Calculated properties

β-Al0.5In0.5GaO3/β-In0.25Ga1.75O3 on β-In0.25Ga1.75O3(010) | a dielectric-dependent hybrid+SOC (remark: this method failed a lab check: barrier for holes) | valence band offset of β-Al0.5In0.5GaO3 with respect to β-In0.25Ga1.75O3: 0.213 eV
germanium/Cd0.125Mg0.875S heterojunction on a (110) Ge substrate | HSE06+SOC | valence band offset of Ge with respect to Cd0.125Mg0.875S: 2.99 eV | theoretical band gap Eg of Ge: 0.716 eV | theoretical band gap Eg of Cd0.125Mg0.875S: 4.06 eV